DFT results

Q: What does PBEsol + transition-state theory with r²SCAN vibrations give for cubic PdAl [P2_13, no. 198] (ideal stoichiometry) (remark: the same calculation in r2SCAN missed its lab check on diffusion in compounds)?
A: The activation energy for net-transport (non-tracer) diffusion of whole formula units at 300 °C is 3.68 eV, the base-10 logarithm of the diffusion coefficient for net transport of the compound as whole formula units, non-tracer, in cm²/s, at 100 °C is -49.5, the base-10 logarithm of the diffusion coefficient for net transport of the compound as whole formula units, non-tracer, in cm²/s, at 300 °C is -32.2 and the base-10 logarithm of the diffusion coefficient for net transport of the compound as whole formula units, non-tracer, in cm²/s, at 400 °C is -27.4.

Q: What does PBEsol + transition-state theory with r²SCAN vibrations give for orthorhombic zirconium monosilicide [Cmcm, no. 63] (0.2 at% Si above stoichiometry) (remark: the same calculation in r2SCAN missed its lab check on diffusion in compounds; a lower path may exist)?
A: The Ea of the formula-unit net-transport diffusivity (not tracer) at 300 °C, ∥ c is 4.60 eV, the log10[Df.u. (cm² s⁻¹)] for net mass transport, not tracer diffusion, at 100 °C, ∥ c is -61.6, the log10[Df.u. (cm² s⁻¹)] for net mass transport, not tracer diffusion, at 300 °C, ∥ c is -40.3 and the log10[Df.u. (cm² s⁻¹)] for net mass transport, not tracer diffusion, at 400 °C, ∥ c is -34.3.